PdSCl2 in P-1, #2
functional: r²SCAN+rVV10, averaged at 300 K
mean hole mass: 3.43 mₑ

LiMnBr3 in R-3, #148
functional: r²SCAN+U, averaged at 300 K
mean hole mass: 4.30 mₑ

LiCuThI6 in P3
functional: r²SCAN, averaged at 300 K
mean hole mass: 2.09 mₑ

CsPb2Ta3O10 in Amm2
functional: r²SCAN, averaged at 300 K
mean hole mass: 0.89 mₑ

NaMn2AuAs2 in I4mm, #107
functional: r²SCAN+rVV10, averaged at 300 K
mean hole mass: 0.41 mₑ

stannite-type Cu2HgGeS4
functional: r²SCAN, averaged at 300 K
mean hole mass: 0.84 mₑ

Pb2CdO2Cl2 in C2/m, #12
functional: r²SCAN+rVV10, averaged at 300 K
mean hole mass: 1.59 mₑ

As5Te7I in Cm, #8
functional: r²SCAN+D4, averaged at 300 K
mean hole mass: 0.49 mₑ

CaThAs2 in R-3m, #166
functional: r²SCAN+rVV10, averaged at 300 K
mean hole mass: 0.62 mₑ

W2MoSe4S2 in P3m1
functional: r²SCAN+D4, averaged at 300 K
mean hole mass: 0.75 mₑ

Zn2P2S6 in C2/m
functional: r²SCAN+rVV10, averaged at 300 K
mean hole mass: 0.753 mₑ

RbFeSe2 in I-42d, #122
functional: r²SCAN+rVV10, averaged at 300 K
mean hole mass: 1.47 mₑ

ThSe2Cl2 in C2/m, #12
functional: r²SCAN+rVV10, averaged at 300 K
mean hole mass: 1.32 mₑ

Tl3Bi2I9 in P-3m1
functional: r²SCAN+rVV10, averaged at 300 K
mean hole mass: 1.64 mₑ

ZrCuSiAs-type LaZnAsO
functional: a calculation of effective masses (r²SCAN on HSE06's structure, without spin-orbit coupling)
mean hole mass: 0.44 mₑ
density-of-states mass of the electrons: 0.34 mₑ
electron mass in the lightest direction: 0.19 mₑ
electron mass in the heaviest direction: 1.23 mₑ
electrons' distance to the next band at their edge: 0.73 eV
density-of-states mass of the holes: 1.66 mₑ

CuSnTaS5 in P21/m
functional: r²SCAN+rVV10, averaged at 300 K
mean hole mass: 1.32 mₑ

β-SrCN2 in R-3m, #166
functional: r²SCAN+rVV10, averaged at 300 K
mean hole mass: 1.13 mₑ

AgAlS2 in P3m1, #156
functional: r²SCAN+rVV10, averaged at 300 K
mean hole mass: 0.92 mₑ

Zr2N2ICl in Pmm2, #25
functional: r²SCAN+rVV10, averaged at 300 K
mean hole mass: 0.55 mₑ

scheelite-type PbWO4 in I41/a
functional: r²SCAN, averaged at 300 K
mean hole mass: 1.66 mₑ

Cu2Hg2AsI3 in P-4m2, #115
functional: a calculation of effective masses (r²SCAN on HSE06's structure, without spin-orbit coupling)
mean hole mass: 1.18 mₑ
density-of-states mass of the electrons: 0.05 mₑ
electron mass in the lightest direction: 0.06 mₑ
electron mass in the heaviest direction: 0.07 mₑ
electrons' distance to the next band at their edge: 2.26 eV
density-of-states mass of the holes: 1.68 mₑ

TlSeH in I4/m, #87
functional: r²SCAN, averaged at 300 K
mean hole mass: 0.35 mₑ

NaAuO2 in Cmcm
functional: r²SCAN, averaged at 300 K
mean hole mass: 2.22 mₑ

Rb3YP2 in Ibam
functional: r²SCAN, averaged at 300 K
mean hole mass: 1.02 mₑ